With r2SCAN+rVV10, we obtain for the reaction Ge-Ge + H2S → Ge-SH + H-Ge of one molecule with one Ge-Ge bond in a-GeSe (at one 2.6 Å bond picked for a low transition state, with the attacked Ge bonded to 2 Se and 1 Ge, and the leaving Ge to 2 Se and 2 Ge at angles of 103°, 110° and 127° to the bond, before the molecule comes) (remark: a learned potential made the glass) a partial charge of the attacked germanium from Bader analysis of 0.57 e and a QTAIM charge of the leaving Ge atom of 0.53 e.
With r²SCAN, we obtain for Pt diffusion by exchange with a vacancy in RhAl (rhodium aluminide) (Pm-3m) (on the Al sublattice, in a pair with one Al vacancy) (remark: not checked against measurements; an upper bound; activation energies built on it missed their lab check) a 3D migration barrier of 2.54 eV and a highest saddle-point energy for solute jumps, relative to the most stable solute–vacancy pair of 1.58 eV.